First-principles data

At the HISS+SOC level, the (11-20) surface of Mg2STe in R3m (6.4 Å film) shows a computed direct band gap of 3.407 eV.

At the r2SCAN+D3(BJ) level, Sb replacing S (site 2 of 3) in Cu3PS4 in #31 (3.12% Sb) shows a computed widest gap in the density of states around EF of 0.604 eV and a computed HOMO-LUMO gap of 0.212 eV.

At the HSE06 level, Sb replacing Ca in beta-CaB4O7 (1 in 4) shows a substitutional energy of 7.83 eV.

At the HSE06 level, a (010)-oriented surface of Sr2UCu2S5 in #12 (7.8 Å film) shows a computed Eg of 0.77 eV.

According to r2SCAN+SOC, Ge replacing In in Pd3Cu3In2 in #47 (1 in 8) has a density of states N(E) averaged over approximately EF ± 0.4 eV of 0.330 states/eV per atom.

According to PET-OMat-S (machine-learned potential), a neutral Mo vacancy in HfMoFe4 in F-43m (24-atom cell, from the pure elements) has a defect formation energy of 1.80 eV.

According to PBEsol, La3CrAl3Ge2 in #189 has a volume per atom of 21.8 A^3/atom.

At the HISS level, a (110)-oriented film of TiTaMnIr (about 9 Å thick, with Pt for the outermost Ir) shows a density of states N(E) averaged over approximately EF ± 0.2 eV of 0.368 states/eV per atom.

According to r²SCAN, MgScPtAu in #216 has a density of states N(E) averaged over approximately EF ± 0.2 eV of 0.463 states/eV per atom and a Fermi-surface average of vF of 8.417 10⁵ m/s.

According to HISS, a (100)-oriented surface of CrSnO4 in #119 (3.8 Å film) (remark: doubtful: this k-mesh is coarse for a metal) has a conduction band minimum below the vacuum level of 5.48 eV.

According to PET-OMat-S (machine-learned potential), TiSTe in #10 (remark: doubtful: it includes the strain energy of another functional's geometry) has an E_f of -1.00 eV per atom.

According to HSE06, neutral antisite vanadium on the Ti sublattice (site 4 of 4) in Ti4TaV3Si8 in #25 (32-atom cell) has a density of states N(E) averaged over approximately EF ± 0.4 eV of 0.422 states/eV per atom.

At the PET-OMAD-S (machine-learned potential) level, a neutral Ba interstitial in BaMg6Zn4 in P-6m2 (33-atom cell, from the pure elements) shows a defect formation energy of 1.87 eV.

At the HSE06 level, a (110)-oriented surface of NbRh2Al in #123 (6.1 Å film) shows a computed Eg of 0.00 eV.

At the HISS level, Fe substituting for Ga in Ti2GaC MAX phase in P63/mmc (1 in 8) shows a density of states N(E) averaged over approximately EF ± 0.4 eV of 0.292 states/eV per atom, a spin polarization P close to the Fermi level of 5.88 % and a largest local magnetic moment (spin contribution) of 2.933 μB.

According to PET-OMat-S (machine-learned potential), Sr2CaBN3 in P4/mmm has a volume per atom of 16.8 A^3/atom.